gas-phase reaction TiCp2Et2 → TiCp2HEt + C2H4
functional: transition-state theory on CCSD(T)//PBE0-D3(BJ)
remark: not checked against measurements
log10 of the high-pressure-limit rate constant in s⁻¹ at 200 °C: -1.1
log10 of the high-pressure-limit rate constant in s⁻¹ at 300 °C: 1.3
log10 of the high-pressure-limit rate constant in s⁻¹ at 400 °C: 3.0

the gas-phase reaction ZnH(NMe2) → Zn + HNMe2
functional: transition-state theory on CCSD(T)//PBE0-D3(BJ)
remark: not checked against measurements
log10 of the high-pressure-limit rate constant in s⁻¹ at 200 °C: -12.0
log10 of the high-pressure-limit rate constant in s⁻¹ at 300 °C: -7.6
log10 of the high-pressure-limit rate constant in s⁻¹ at 400 °C: -4.4

gas-phase reaction InCl2(NHMe) → InHCl2 + HN=CH2
functional: transition-state theory on r2SCAN-D4//PBE0-D3(BJ)
remark: not checked against measurements
log10 of the high-pressure-limit rate constant in s⁻¹ at 200 °C: -4.3
log10 of the high-pressure-limit rate constant in s⁻¹ at 300 °C: -1.3
log10 of the high-pressure-limit rate constant in s⁻¹ at 400 °C: 0.9

gas-phase reaction SnH3(NiPr2) → SnH3(NHiPr) + propene
functional: transition-state theory on r2SCAN-D4//PBE0-D3(BJ)
remark: not checked against measurements
log10 of the high-pressure-limit rate constant in s⁻¹ at 200 °C: -13.4
log10 of the high-pressure-limit rate constant in s⁻¹ at 300 °C: -8.7
log10 of the high-pressure-limit rate constant in s⁻¹ at 400 °C: -5.4

gas-phase reaction Al(OMe)3 → AlH(OMe)2 + HCHO
functional: transition-state theory on r2SCAN-D4//PBE0-D3(BJ)
remark: not checked against measurements; the saddle lies below the separated products
log10 of the high-pressure-limit rate constant in s⁻¹ at 200 °C: -7.4
log10 of the high-pressure-limit rate constant in s⁻¹ at 300 °C: -3.7
log10 of the high-pressure-limit rate constant in s⁻¹ at 400 °C: -1.1

gas-phase reaction AlCl2(NHEt) → AlCl2(NH2) + C2H4
functional: transition-state theory on ωB97M(2)//PBE0-D3(BJ)
remark: not checked against measurements
log10 of the high-pressure-limit rate constant in s⁻¹ at 200 °C: -22.5
log10 of the high-pressure-limit rate constant in s⁻¹ at 300 °C: -16.2
log10 of the high-pressure-limit rate constant in s⁻¹ at 400 °C: -11.7

gas-phase reaction Ti(NiPr2)(OMe)3 → TiH(OMe)3 + iPrN=CMe2
functional: transition-state theory on CCSD(T)//PBE0-D3(BJ)
remark: not checked against measurements
log10 of the high-pressure-limit rate constant in s⁻¹ at 200 °C: -7.2
log10 of the high-pressure-limit rate constant in s⁻¹ at 300 °C: -3.6
log10 of the high-pressure-limit rate constant in s⁻¹ at 400 °C: -1.1

gas-phase reaction RuHF4 → RuF3 + HF
functional: transition-state theory on CCSD(T)//PBE0-D3(BJ)
remark: not checked against measurements; a lower saddle may have been missed
log10 of the high-pressure-limit rate constant in s⁻¹ at 200 °C: 6.7
log10 of the high-pressure-limit rate constant in s⁻¹ at 300 °C: 8.0
log10 of the high-pressure-limit rate constant in s⁻¹ at 400 °C: 8.9

gas-phase reaction SiH2Br2 → SiHBr + HBr
functional: transition-state theory on PBE0-D3(BJ)//ωB97M-V
remark: not checked against measurements; the saddle lies below the separated products
log10 of the high-pressure-limit rate constant in s⁻¹ at 200 °C: -14.1
log10 of the high-pressure-limit rate constant in s⁻¹ at 300 °C: -9.1
log10 of the high-pressure-limit rate constant in s⁻¹ at 400 °C: -5.6

gas-phase reaction Sc(OtBu)3 → Sc(OH)(OtBu)2 + Me2C=CH2
functional: transition-state theory on ωB97M-V//PBE0-D3(BJ)
remark: not checked against measurements
log10 of the high-pressure-limit rate constant in s⁻¹ at 200 °C: -17.3
log10 of the high-pressure-limit rate constant in s⁻¹ at 300 °C: -12.1
log10 of the high-pressure-limit rate constant in s⁻¹ at 400 °C: -8.4

the gas-phase reaction Sn(OiPr)2 → Sn(OH)(OiPr) + propene
functional: transition-state theory on ωB97M(2)//PBE0-D3(BJ)
remark: not checked against measurements
log10 of the high-pressure-limit rate constant in s⁻¹ at 200 °C: -14.4
log10 of the high-pressure-limit rate constant in s⁻¹ at 300 °C: -9.4
log10 of the high-pressure-limit rate constant in s⁻¹ at 400 °C: -5.9

gas-phase reaction Y(vinyl)3 → YH(vinyl)2 + C2H2
functional: transition-state theory on r2SCAN-D4//PBE0-D3(BJ)
remark: not checked against measurements; the saddle lies below the separated products
log10 of the high-pressure-limit rate constant in s⁻¹ at 200 °C: -5.6
log10 of the high-pressure-limit rate constant in s⁻¹ at 300 °C: -1.6
log10 of the high-pressure-limit rate constant in s⁻¹ at 400 °C: 1.3

the gas-phase reaction SiH3(NiPr2) → SiH2 + HNiPr2
functional: transition-state theory on r2SCAN-D4//PBE0-D3(BJ)
remark: not checked against measurements; the saddle lies below the separated products
log10 of the high-pressure-limit rate constant in s⁻¹ at 200 °C: -15.2
log10 of the high-pressure-limit rate constant in s⁻¹ at 300 °C: -10.2
log10 of the high-pressure-limit rate constant in s⁻¹ at 400 °C: -6.7

gas-phase reaction Sb(OMe)3 → SbH(OMe)2 + HCHO
functional: transition-state theory on CCSD(T)//PBE0-D3(BJ)
remark: not checked against measurements
log10 of the high-pressure-limit rate constant in s⁻¹ at 200 °C: -9.2
log10 of the high-pressure-limit rate constant in s⁻¹ at 300 °C: -5.3
log10 of the high-pressure-limit rate constant in s⁻¹ at 400 °C: -2.6

the gas-phase reaction GaH2(SiH3) → GaH + SiH4
functional: transition-state theory on ωB97M-V//PBE0-D3(BJ)
remark: not checked against measurements
log10 of the high-pressure-limit rate constant in s⁻¹ at 200 °C: -4.8
log10 of the high-pressure-limit rate constant in s⁻¹ at 300 °C: -1.8
log10 of the high-pressure-limit rate constant in s⁻¹ at 400 °C: 0.3

gas-phase reaction Zr(MeCp)2Me(OMe) → Zr(MeCp)2HMe + HCHO
functional: transition-state theory on CCSD(T)//PBE0-D3(BJ)
remark: not checked against measurements; the saddle lies below the separated products
log10 of the high-pressure-limit rate constant in s⁻¹ at 200 °C: -13.1
log10 of the high-pressure-limit rate constant in s⁻¹ at 300 °C: -8.6
log10 of the high-pressure-limit rate constant in s⁻¹ at 400 °C: -5.5

gas-phase reaction ZnH(OtBu) → ZnH(OH) + Me2C=CH2
functional: transition-state theory on PBE0-D3(BJ)
remark: not checked against measurements
log10 of the high-pressure-limit rate constant in s⁻¹ at 200 °C: -13.2
log10 of the high-pressure-limit rate constant in s⁻¹ at 300 °C: -8.4
log10 of the high-pressure-limit rate constant in s⁻¹ at 400 °C: -5.0

the gas-phase reaction Ge(tBu)Cl3 → GeHCl3 + Me2C=CH2
functional: transition-state theory on r2SCAN-D4//PBE0-D3(BJ)
remark: not checked against measurements
log10 of the high-pressure-limit rate constant in s⁻¹ at 200 °C: -24.7
log10 of the high-pressure-limit rate constant in s⁻¹ at 300 °C: -18.0
log10 of the high-pressure-limit rate constant in s⁻¹ at 400 °C: -13.3

gas-phase reaction BH2(NEtMe) → BH2(NHMe) + C2H4
functional: transition-state theory on ωB97M-V//PBE0-D3(BJ)
remark: not checked against measurements
log10 of the high-pressure-limit rate constant in s⁻¹ at 200 °C: -26.6
log10 of the high-pressure-limit rate constant in s⁻¹ at 300 °C: -19.4
log10 of the high-pressure-limit rate constant in s⁻¹ at 400 °C: -14.4

gas-phase reaction Ti(NMe2)4 → TiH(NMe2)3 + MeN=CH2
functional: transition-state theory on ωB97M(2)//PBE0-D3(BJ)
remark: not checked against measurements
log10 of the high-pressure-limit rate constant in s⁻¹ at 200 °C: -9.2
log10 of the high-pressure-limit rate constant in s⁻¹ at 300 °C: -5.3
log10 of the high-pressure-limit rate constant in s⁻¹ at 400 °C: -2.5

the gas-phase reaction CdH2 → Cd + H2
functional: transition-state theory on PBE0-D3(BJ)//ωB97M-V
remark: not checked against measurements
log10 of the high-pressure-limit rate constant in s⁻¹ at 200 °C: -17.9
log10 of the high-pressure-limit rate constant in s⁻¹ at 300 °C: -12.2
log10 of the high-pressure-limit rate constant in s⁻¹ at 400 °C: -8.2

gas-phase reaction S(NEtMe)2 → S(NHMe)(NEtMe) + C2H4
functional: transition-state theory on r2SCAN-D4//PBE0-D3(BJ)
remark: not checked against measurements
log10 of the high-pressure-limit rate constant in s⁻¹ at 200 °C: -16.2
log10 of the high-pressure-limit rate constant in s⁻¹ at 300 °C: -11.1
log10 of the high-pressure-limit rate constant in s⁻¹ at 400 °C: -7.4

gas-phase reaction Nb(OEt)5 → NbH(OEt)4 + MeCHO
functional: transition-state theory on PBE0-D3(BJ)
remark: not checked against measurements; the saddle lies below the separated products
log10 of the high-pressure-limit rate constant in s⁻¹ at 200 °C: -6.0
log10 of the high-pressure-limit rate constant in s⁻¹ at 300 °C: -2.6
log10 of the high-pressure-limit rate constant in s⁻¹ at 400 °C: -0.2

gas-phase reaction InEt3 → InHEt2 + C2H4
functional: transition-state theory on CCSD(T)//PBE0-D3(BJ)
remark: not checked against measurements
log10 of the high-pressure-limit rate constant in s⁻¹ at 200 °C: -3.6
log10 of the high-pressure-limit rate constant in s⁻¹ at 300 °C: -0.8
log10 of the high-pressure-limit rate constant in s⁻¹ at 400 °C: 1.2